With revPBE, we obtain for As3Ga4In2P3 [Cm] (remark: doubtful: it includes the strain energy of another functional's geometry) an energy of mixing from In2PAs and Ga2PAs in the Cm structure of 13.13 meV/atom.